Crystal	Symmetry	Functional	Result
Ba4SrAl6	P-6m2	r2SCAN	interband ε2 (0.5 eV) 37; interband ε2 (0.75 eV) 33; interband ε2 (1 eV) 32; interband ε2 (1.25 eV) 21; interband ε2 (1.5 eV) 15; interband ε2 (2 eV) 16
CsV₂O₄(IO₃)₃	No. 46	r2SCAN	distance to the next valence band 0.00 eV
Yb₂Pd₆In₁₃	No. 12	r2SCAN	states at the Fermi level 0.34 per eV per atom
Sr2AmMoO6	P21/c	r2SCAN+U	magnetisation 0.57 T
La₂Ni₄GaSb₃	No. 115	r2SCAN	quadrupole coupling size (Ga) 29.3 MHz; highest NQR line (Ga) 14.6 MHz
LaPdSb	P63/mmc	r2SCAN+rVV10	electrons per atom (filled shells, La 5d) 2.0; band centre from the Fermi level (filled shells, La 5d) -3.03 eV; electrons per atom (filled shells, La 4f) 0.2; band centre from the Fermi level (filled shells, La 4f) -2.18 eV; electrons per atom (filled shells, Pd 4d) 9.4; band centre from the Fermi level (filled shells, Pd 4d) -3.53 eV
CeGdSi2Br2	P3m1	r2SCAN+rVV10	volume 25.7 Å³/atom
BaNbF6	P-1	HSE06	theoretical least direct gap 2.38 eV
RbCaMn₂Br₈	No. 147	r2SCAN+U+rVV10	mean Bader charge (Rb) 0.89 e; mean Bader charge (Ca) 1.56 e; mean Bader charge (Mn) 1.33 e; mean Bader charge (Br) -0.64 e
Y3BS6	Cmc21	r2SCAN	shear modulus 32.4 GPa; Young's modulus 84.4 GPa; Poisson ratio 0.30; density 3.62 g/cm³; hydrostatic bulk modulus 70.3 GPa; universal anisotropy index 0.40
TaNb3W2Mo6	Immm	r2SCAN	reflectance (450 nm) 61 %; reflectance (550 nm) 59 %; reflectance (633 nm) 61 %; reflectance (650 nm) 61 %
Ti₁₀GaSb₅	No. 97	r2SCAN	states at Fermi level with spin-orbit coupling 0.87 per eV per atom